Zr4N5 (space group C2/m), neutral V_N (6-fold site), 27-atom cell
functional: r²SCAN+SOC
density of states within about 0.4 eV of the Fermi energy: 0.270 states/eV per atom

Sc3PtC (space group Imma), neutral V_Pt, 30-atom cell
functional: r²SCAN+SOC
density of states within about 0.4 eV of the Fermi energy: 0.734 states/eV per atom